gaseous InClI2 (name: chlorodiiodoindium) was studied in G0W0@ωB97X-D3(BJ)//ωB97X-D3(BJ) (remark: not checked against measurements), where its vertical ionization energy from occupied level 8 (counted from the HOMO, degenerate levels as one) equals 21.4 eV, its vertical ionization energy from occupied level 9 (counted from the HOMO, degenerate levels as one) equals 24.3 eV, its vertical ionization energy from occupied level 10 (counted from the HOMO, degenerate levels as one) equals 26.2 eV and its vertical ionization energy from occupied level 11 (counted from the HOMO, degenerate levels as one) equals 26.4 eV.

gaseous ZnBrI (name: bromoiodozinc) was studied in G0W0@ωB97X-D3(BJ)//ωB97X-D3(BJ) (remark: not checked against measurements), where its vertical ionization energy from occupied level 8 (counted from the HOMO, degenerate levels as one) equals 24.1 eV.

gaseous SnMe3(OAc) (name: (acetato)trimethyltin) was studied in G0W0@ωB97X-D3(BJ)//ωB97X-D3(BJ) (remark: not checked against measurements), where its vertical ionization energy from occupied level 8 (counted from the HOMO, degenerate levels as one) equals 14.1 eV, its vertical ionization energy from occupied level 9 (counted from the HOMO, degenerate levels as one) equals 14.3 eV, its vertical ionization energy from occupied level 10 (counted from the HOMO, degenerate levels as one) equals 14.8 eV, its vertical ionization energy from occupied level 11 (counted from the HOMO, degenerate levels as one) equals 15.7 eV, its vertical ionization energy from occupied level 12 (counted from the HOMO, degenerate levels as one) equals 16.0 eV and its vertical ionization energy from occupied level 13 (counted from the HOMO, degenerate levels as one) equals 18.4 eV.

Within G0W0@ωB97X-D3(BJ)//ωB97X-D3(BJ), gaseous GaH3(SMe2) (name: (dimethyl sulfide)trihydridogallium) (remark: not checked against measurements) is found to have a vertical ionization energy from occupied level 8 (counted from the HOMO, degenerate levels as one) of 16.2 eV, a vertical ionization energy from occupied level 9 (counted from the HOMO, degenerate levels as one) of 16.5 eV, a vertical ionization energy from occupied level 10 (counted from the HOMO, degenerate levels as one) of 20.6 eV, a vertical ionization energy from occupied level 11 (counted from the HOMO, degenerate levels as one) of 23.7 eV, a vertical ionization energy from occupied level 12 (counted from the HOMO, degenerate levels as one) of 24.9 eV and a vertical ionization energy from occupied level 13 (counted from the HOMO, degenerate levels as one) of 26.1 eV.

gaseous InMe(PH3) (name: methyl(phosphine)indium) was studied in G0W0@ωB97X-D3(BJ)//ωB97X-D3(BJ) (remark: not checked against measurements), where its vertical ionization energy from occupied level 8 (counted from the HOMO, degenerate levels as one) equals 23.5 eV.

Within G0W0@ωB97X-D3(BJ)//ωB97X-D3(BJ), gaseous AlMe2(Me-amd) (name: (N,N'-dimethylacetamidinato)dimethylaluminium) (remark: not checked against measurements) is found to have a vertical ionization energy from occupied level 8 (counted from the HOMO, degenerate levels as one) of 13.2 eV, a vertical ionization energy from occupied level 9 (counted from the HOMO, degenerate levels as one) of 14.0 eV, a vertical ionization energy from occupied level 10 (counted from the HOMO, degenerate levels as one) of 14.4 eV, a vertical ionization energy from occupied level 11 (counted from the HOMO, degenerate levels as one) of 14.7 eV, a vertical ionization energy from occupied level 12 (counted from the HOMO, degenerate levels as one) of 15.0 eV and a vertical ionization energy from occupied level 13 (counted from the HOMO, degenerate levels as one) of 16.0 eV.

gaseous GeF3I (name: trifluoroiodogermane) was studied in G0W0@ωB97X-D3(BJ)//ωB97X-D3(BJ) (remark: not checked against measurements), where its vertical ionization energy from occupied level 8 (counted from the HOMO, degenerate levels as one) equals 23.2 eV and its vertical ionization energy from occupied level 9 (counted from the HOMO, degenerate levels as one) equals 37.2 eV.

gaseous TeMeBr (name: bromo(methyl)tellurium) was studied in G0W0@ωB97X-D3(BJ)//ωB97X-D3(BJ) (remark: not checked against measurements), where its vertical ionization energy from occupied level 8 (counted from the HOMO, degenerate levels as one) equals 23.2 eV and its vertical ionization energy from occupied level 9 (counted from the HOMO, degenerate levels as one) equals 24.3 eV.

gaseous SnF3I (name: trifluoroiodotin) was studied in G0W0@ωB97X-D3(BJ)//ωB97X-D3(BJ) (remark: not checked against measurements), where its vertical ionization energy from occupied level 8 (counted from the HOMO, degenerate levels as one) equals 23.0 eV and its vertical ionization energy from occupied level 9 (counted from the HOMO, degenerate levels as one) equals 36.3 eV.

Within G0W0@ωB97X-D3(BJ)//ωB97X-D3(BJ), gaseous MgCp2(NH3) (name: amminebis(cyclopentadienyl)magnesium) (remark: not checked against measurements) is found to have a vertical ionization energy from occupied level 8 (counted from the HOMO, degenerate levels as one) of 12.9 eV, a vertical ionization energy from occupied level 9 (counted from the HOMO, degenerate levels as one) of 13.1 eV, a vertical ionization energy from occupied level 10 (counted from the HOMO, degenerate levels as one) of 13.8 eV, a vertical ionization energy from occupied level 11 (counted from the HOMO, degenerate levels as one) of 16.9 eV, a vertical ionization energy from occupied level 12 (counted from the HOMO, degenerate levels as one) of 17.3 eV and a vertical ionization energy from occupied level 13 (counted from the HOMO, degenerate levels as one) of 17.6 eV.

Within G0W0@ωB97X-D3(BJ)//ωB97X-D3(BJ), gaseous GaOCl (name: chlorooxogallium) (remark: not checked against measurements) is found to have a vertical ionization energy from occupied level 8 (counted from the HOMO, degenerate levels as one) of 29.5 eV.

gaseous AlF3(PMe3) (name: trifluoro(trimethylphosphine)aluminium) was studied in G0W0@ωB97X-D3(BJ)//ωB97X-D3(BJ) (remark: not checked against measurements), where its vertical ionization energy from occupied level 8 (counted from the HOMO, degenerate levels as one) equals 15.1 eV, its vertical ionization energy from occupied level 9 (counted from the HOMO, degenerate levels as one) equals 15.4 eV, its vertical ionization energy from occupied level 10 (counted from the HOMO, degenerate levels as one) equals 16.1 eV, its vertical ionization energy from occupied level 11 (counted from the HOMO, degenerate levels as one) equals 16.2 eV, its vertical ionization energy from occupied level 12 (counted from the HOMO, degenerate levels as one) equals 16.6 eV and its vertical ionization energy from occupied level 13 (counted from the HOMO, degenerate levels as one) equals 19.2 eV.

gaseous GaMeF2 (name: difluoro(methyl)gallium) was studied in G0W0@ωB97X-D3(BJ)//ωB97X-D3(BJ) (remark: not checked against measurements), where its vertical ionization energy from occupied level 8 (counted from the HOMO, degenerate levels as one) equals 27.6 eV and its vertical ionization energy from occupied level 9 (counted from the HOMO, degenerate levels as one) equals 35.6 eV.

gaseous Al(CF3)3 (name: tris(trifluoromethyl)aluminium) was studied in G0W0@ωB97X-D3(BJ)//ωB97X-D3(BJ) (remark: not checked against measurements), where its vertical ionization energy from occupied level 8 (counted from the HOMO, degenerate levels as one) equals 20.5 eV, its vertical ionization energy from occupied level 9 (counted from the HOMO, degenerate levels as one) equals 23.8 eV, its vertical ionization energy from occupied level 10 (counted from the HOMO, degenerate levels as one) equals 38.4 eV and its vertical ionization energy from occupied level 11 (counted from the HOMO, degenerate levels as one) equals 40.8 eV.

Within G0W0@ωB97X-D3(BJ)//ωB97X-D3(BJ), gaseous InCl2(StBu) (name: (tert-butanethiolato)dichloroindium) (remark: not checked against measurements) is found to have a vertical ionization energy from occupied level 8 (counted from the HOMO, degenerate levels as one) of 12.8 eV, a vertical ionization energy from occupied level 9 (counted from the HOMO, degenerate levels as one) of 13.7 eV, a vertical ionization energy from occupied level 10 (counted from the HOMO, degenerate levels as one) of 14.3 eV, a vertical ionization energy from occupied level 11 (counted from the HOMO, degenerate levels as one) of 14.6 eV, a vertical ionization energy from occupied level 12 (counted from the HOMO, degenerate levels as one) of 15.9 eV and a vertical ionization energy from occupied level 13 (counted from the HOMO, degenerate levels as one) of 18.3 eV.

gaseous InCl3(OMe2) (name: trichloro(dimethyl ether)indium) was studied in G0W0@ωB97X-D3(BJ)//ωB97X-D3(BJ) (remark: not checked against measurements), where its vertical ionization energy from occupied level 8 (counted from the HOMO, degenerate levels as one) equals 15.0 eV, its vertical ionization energy from occupied level 9 (counted from the HOMO, degenerate levels as one) equals 15.1 eV, its vertical ionization energy from occupied level 10 (counted from the HOMO, degenerate levels as one) equals 15.7 eV, its vertical ionization energy from occupied level 11 (counted from the HOMO, degenerate levels as one) equals 17.8 eV, its vertical ionization energy from occupied level 12 (counted from the HOMO, degenerate levels as one) equals 17.8 eV and its vertical ionization energy from occupied level 13 (counted from the HOMO, degenerate levels as one) equals 18.2 eV.